Calculated properties

At the Boltzmann equation in the hybrid HSE06 level, Zn2NiSeO6 [C2/c] shows a share of the lattice thermal conductivity that is tunnelling between modes at 300 K by the Boltzmann equation in HSE06 of 2.71 % and a mean width of the phonons, as a share of their frequency, at 300 K by the Boltzmann equation in HSE06 of 1.62 %.
According to Boltzmann equation in the hybrid HSE06, CaMoN3 [C2/m] has a share of the lattice thermal conductivity that is tunnelling between modes at 300 K by the Boltzmann equation in HSE06 of 4.00 %, a ratio of the best direction's lattice thermal conductivity to the worst's at 300 K by the Boltzmann equation in HSE06 of 2.06, a lattice thermal conductivity in its worst direction at 300 K by the Boltzmann equation in HSE06 of 4.67 W/(m K), a mean width of the phonons, as a share of their frequency, in HSE06 at 300 K of 2.0 % and a mean lattice thermal conductivity in HSE06 at 300 K of 7.05 W/(m K).
At the Boltzmann equation in the hybrid HSE06 level, PbIn2O5 [Cmcm] shows a share of the lattice thermal conductivity that is tunnelling between modes at 300 K by the Boltzmann equation in HSE06 of 6.29 %, a ratio of the best direction's lattice thermal conductivity to the worst's at 300 K by the Boltzmann equation in HSE06 of 1.33, a lattice thermal conductivity in its worst direction at 300 K by the Boltzmann equation in HSE06 of 4.81 W/(m K), a mean width of the phonons, as a share of their frequency, at 300 K by the Boltzmann equation in HSE06 of 3.32 % and a mean lattice thermal conductivity in HSE06 at 300 K of 5.82 W/(m K).
At the Boltzmann equation in the hybrid HSE06 level, ordered Mg0.5Zn0.5SiP2 [I-4] shows a share of the lattice thermal conductivity that is tunnelling between modes at 300 K by the Boltzmann equation in HSE06 of 0.58 %, a ratio of the best direction's lattice thermal conductivity to the worst's at 300 K by the Boltzmann equation in HSE06 of 1.00, a lattice thermal conductivity in its worst direction at 300 K by the Boltzmann equation in HSE06 of 19.54 W/(m K), a mean width of the phonons, as a share of their frequency, at 300 K by the Boltzmann equation in HSE06 of 0.69 % and a mean lattice thermal conductivity in HSE06 at 300 K of 19.55 W/(m K).
At the Boltzmann equation in the hybrid HSE06 level, BaHfN2 [P4/nmm] shows a share of the lattice thermal conductivity that is tunnelling between modes at 300 K by the Boltzmann equation in HSE06 of 3.10 %, a ratio of the best direction's lattice thermal conductivity to the worst's at 300 K by the Boltzmann equation in HSE06 of 1.87, a lattice thermal conductivity in its worst direction at 300 K by the Boltzmann equation in HSE06 of 3.83 W/(m K), a mean width of the phonons, as a share of their frequency, at 300 K by the Boltzmann equation in HSE06 of 1.75 % and a mean lattice thermal conductivity in HSE06 at 300 K of 6 W/(m K).
At the Boltzmann equation in the hybrid HSE06 level, Ca2Hf7O16 [R-3] shows a share of the lattice thermal conductivity that is tunnelling between modes at 300 K by the Boltzmann equation in HSE06 of 14.39 %, a ratio of the best direction's lattice thermal conductivity to the worst's at 300 K by the Boltzmann equation in HSE06 of 1.05, a lattice thermal conductivity in its worst direction at 300 K by the Boltzmann equation in HSE06 of 4.27 W/(m K), a mean width of the phonons, as a share of their frequency, in HSE06 at 300 K of 2.8 % and a mean lattice thermal conductivity in HSE06 at 300 K of 4.42 W/(m K).
At the Boltzmann equation in the hybrid HSE06 level, CuInSeS [I2_12_12_1] shows a share of the lattice thermal conductivity that is tunnelling between modes at 300 K by the Boltzmann equation in HSE06 of 1.92 %, a ratio of the lattice thermal conductivity in HSE06 at 300 K in the best direction to that in the worst of 1.06, a lattice thermal conductivity in HSE06 at 300 K in the worst direction of 5.46 W/(m K), a mean width of the phonons, as a share of their frequency, in HSE06 at 300 K of 2.9 % and a mean lattice thermal conductivity at 300 K by the Boltzmann equation in HSE06 of 5.59 W/(m K).
According to Boltzmann equation in the hybrid HSE06, ZnIn2SnO6 [R3] has a share of the lattice thermal conductivity that is tunnelling between modes at 300 K by the Boltzmann equation in HSE06 of 5.16 %, a ratio of the lattice thermal conductivity in HSE06 at 300 K in the best direction to that in the worst of 1.09, a lattice thermal conductivity in HSE06 at 300 K in the worst direction of 5.94 W/(m K), a mean width of the phonons, as a share of their frequency, in HSE06 at 300 K of 2.2 % and a mean lattice thermal conductivity at 300 K by the Boltzmann equation in HSE06 of 6.31 W/(m K).
At the Boltzmann equation in the hybrid HSE06 level, Sr2CuO3 [Immm] shows a share of the lattice thermal conductivity that is tunnelling between modes at 300 K by the Boltzmann equation in HSE06 of 3.56 % and a mean width of the phonons, as a share of their frequency, at 300 K by the Boltzmann equation in HSE06 of 2.31 %.
According to Boltzmann equation in the hybrid HSE06, CdZn2S3 [Cc] has a share of the lattice thermal conductivity that is tunnelling between modes at 300 K by the Boltzmann equation in HSE06 of 1.00 %, a ratio of the best direction's lattice thermal conductivity to the worst's at 300 K by the Boltzmann equation in HSE06 of 1.12, a lattice thermal conductivity in HSE06 at 300 K in the worst direction of 11.3 W/(m K), a mean width of the phonons, as a share of their frequency, at 300 K by the Boltzmann equation in HSE06 of 1.50 % and a mean lattice thermal conductivity at 300 K by the Boltzmann equation in HSE06 of 11.98 W/(m K).
At the Boltzmann equation in the hybrid HSE06 level, Gd2MoO6 [C2/c] shows a share of the lattice thermal conductivity that is tunnelling between modes at 300 K by the Boltzmann equation in HSE06 of 23.15 % and a mean width of the phonons, as a share of their frequency, in HSE06 at 300 K of 2.7 %.
At the Boltzmann equation in the hybrid HSE06 level, Ti3GeO8 [C222] shows a share of the lattice thermal conductivity that is tunnelling between modes at 300 K by the Boltzmann equation in HSE06 of 6.69 %, a ratio of the lattice thermal conductivity in HSE06 at 300 K in the best direction to that in the worst of 1.4, a lattice thermal conductivity in HSE06 at 300 K in the worst direction of 9.39 W/(m K), a mean width of the phonons, as a share of their frequency, in HSE06 at 300 K of 2.5 % and a mean lattice thermal conductivity at 300 K by the Boltzmann equation in HSE06 of 11.89 W/(m K).
At the Boltzmann equation in the hybrid HSE06 level, CsLi6NbO6 [R-3m] shows a share of the lattice thermal conductivity that is tunnelling between modes at 300 K by the Boltzmann equation in HSE06 of 10.49 %, a ratio of the lattice thermal conductivity in HSE06 at 300 K in the best direction to that in the worst of 1.04, a lattice thermal conductivity in HSE06 at 300 K in the worst direction of 4.98 W/(m K), a mean width of the phonons, as a share of their frequency, in HSE06 at 300 K of 2.8 % and a mean lattice thermal conductivity at 300 K by the Boltzmann equation in HSE06 of 5.04 W/(m K).
According to Boltzmann equation in the hybrid HSE06, YIn(PO4)2 [I-4m2] has a share of the lattice thermal conductivity that is tunnelling between modes at 300 K by the Boltzmann equation in HSE06 of 5.33 %, a ratio of the best direction's lattice thermal conductivity to the worst's at 300 K by the Boltzmann equation in HSE06 of 1.37, a lattice thermal conductivity in its worst direction at 300 K by the Boltzmann equation in HSE06 of 5.16 W/(m K), a mean width of the phonons, as a share of their frequency, at 300 K by the Boltzmann equation in HSE06 of 1.64 % and a mean lattice thermal conductivity in HSE06 at 300 K of 5.8 W/(m K).
According to Boltzmann equation in the hybrid HSE06, SrGaSbO5 [C2/c] has a share of the lattice thermal conductivity that is tunnelling between modes at 300 K by the Boltzmann equation in HSE06 of 6.77 %, a ratio of the best direction's lattice thermal conductivity to the worst's at 300 K by the Boltzmann equation in HSE06 of 1.70, a lattice thermal conductivity in HSE06 at 300 K in the worst direction of 4.71 W/(m K), a mean width of the phonons, as a share of their frequency, at 300 K by the Boltzmann equation in HSE06 of 1.91 % and a mean lattice thermal conductivity at 300 K by the Boltzmann equation in HSE06 of 5.83 W/(m K).
At the Boltzmann equation in the hybrid HSE06 level, PtTeO4 [P42/m] (remark: relaxed again to a volume 8% larger than its try's) shows a share of the lattice thermal conductivity that is tunnelling between modes at 300 K by the Boltzmann equation in HSE06 of 3.63 %, a ratio of the best direction's lattice thermal conductivity to the worst's at 300 K by the Boltzmann equation in HSE06 of 1.30, a lattice thermal conductivity in its worst direction at 300 K by the Boltzmann equation in HSE06 of 5.22 W/(m K), a mean width of the phonons, as a share of their frequency, in HSE06 at 300 K of 1.9 % and a mean lattice thermal conductivity in HSE06 at 300 K of 5.75 W/(m K).
According to Boltzmann equation in the hybrid HSE06, Mg2GaAsN4 [Pmn21] has a share of the lattice thermal conductivity that is tunnelling between modes at 300 K by the Boltzmann equation in HSE06 of 0.34 %, a ratio of the best direction's lattice thermal conductivity to the worst's at 300 K by the Boltzmann equation in HSE06 of 1.48, a lattice thermal conductivity in its worst direction at 300 K by the Boltzmann equation in HSE06 of 46.21 W/(m K), a mean width of the phonons, as a share of their frequency, in HSE06 at 300 K of 0.5 % and a mean lattice thermal conductivity in HSE06 at 300 K of 60.42 W/(m K).
At the Boltzmann equation in the hybrid HSE06 level, KNd2NbO6 [C2/m] shows a share of the lattice thermal conductivity that is tunnelling between modes at 300 K by the Boltzmann equation in HSE06 of 12.63 %, a ratio of the best direction's lattice thermal conductivity to the worst's at 300 K by the Boltzmann equation in HSE06 of 1.51, a lattice thermal conductivity in its worst direction at 300 K by the Boltzmann equation in HSE06 of 2.86 W/(m K), a mean width of the phonons, as a share of their frequency, in HSE06 at 300 K of 2.7 % and a mean lattice thermal conductivity in HSE06 at 300 K of 3.54 W/(m K).
According to Boltzmann equation in the hybrid HSE06, InRhF6 [R-3] has a share of the lattice thermal conductivity that is tunnelling between modes at 300 K by the Boltzmann equation in HSE06 of 3.51 %, a ratio of the best direction's lattice thermal conductivity to the worst's at 300 K by the Boltzmann equation in HSE06 of 1.55, a lattice thermal conductivity in its worst direction at 300 K by the Boltzmann equation in HSE06 of 6.92 W/(m K), a mean width of the phonons, as a share of their frequency, in HSE06 at 300 K of 2.7 % and a mean lattice thermal conductivity in HSE06 at 300 K of 8.19 W/(m K).
At the Boltzmann equation in the hybrid HSE06 level, Li2SiS3 [Cmc2_1] shows a share of the lattice thermal conductivity that is tunnelling between modes at 300 K by the Boltzmann equation in HSE06 of 3.00 %, a ratio of the best direction's lattice thermal conductivity to the worst's at 300 K by the Boltzmann equation in HSE06 of 1.48, a lattice thermal conductivity in HSE06 at 300 K in the worst direction of 5.02 W/(m K), a mean width of the phonons, as a share of their frequency, at 300 K by the Boltzmann equation in HSE06 of 1.79 % and a mean lattice thermal conductivity at 300 K by the Boltzmann equation in HSE06 of 6.25 W/(m K).
At the Boltzmann equation in the hybrid HSE06 level, Rb2InGe4As7 [Cm] shows a share of the lattice thermal conductivity that is tunnelling between modes at 300 K by the Boltzmann equation in HSE06 of 6.00 %, a mean width of the phonons, as a share of their frequency, at 300 K by the Boltzmann equation in HSE06 of 1.70 % and a mean lattice thermal conductivity in HSE06 at 300 K of 1.3 W/(m K).
At the Boltzmann equation in the hybrid HSE06 level, AgAl5Se8 [P-42m] shows a share of the lattice thermal conductivity that is tunnelling between modes at 300 K by the Boltzmann equation in HSE06 of 5.58 %, a ratio of the best direction's lattice thermal conductivity to the worst's at 300 K by the Boltzmann equation in HSE06 of 3.10, a lattice thermal conductivity in HSE06 at 300 K in the worst direction of 1.19 W/(m K), a mean width of the phonons, as a share of their frequency, at 300 K by the Boltzmann equation in HSE06 of 1.73 % and a mean lattice thermal conductivity at 300 K by the Boltzmann equation in HSE06 of 2.85 W/(m K).
At the Boltzmann equation in the hybrid HSE06 level, BaLaAlO4 [P2_12_12_1] shows a share of the lattice thermal conductivity that is tunnelling between modes at 300 K by the Boltzmann equation in HSE06 of 20.83 %, a ratio of the best direction's lattice thermal conductivity to the worst's at 300 K by the Boltzmann equation in HSE06 of 1.05, a lattice thermal conductivity in its worst direction at 300 K by the Boltzmann equation in HSE06 of 1.91 W/(m K), a mean width of the phonons, as a share of their frequency, at 300 K by the Boltzmann equation in HSE06 of 3.00 % and a mean lattice thermal conductivity in HSE06 at 300 K of 1.97 W/(m K).
At the Boltzmann equation in the hybrid HSE06 level, ordered Mg0.5Cd0.5GeP2 [I-4] shows a share of the lattice thermal conductivity that is tunnelling between modes at 300 K by the Boltzmann equation in HSE06 of 0.00 %, a ratio of the best direction's lattice thermal conductivity to the worst's at 300 K by the Boltzmann equation in HSE06 of 1.06, a lattice thermal conductivity in its worst direction at 300 K by the Boltzmann equation in HSE06 of 14.13 W/(m K), a mean width of the phonons, as a share of their frequency, at 300 K by the Boltzmann equation in HSE06 of 0.70 % and a mean lattice thermal conductivity in HSE06 at 300 K of 14.7 W/(m K).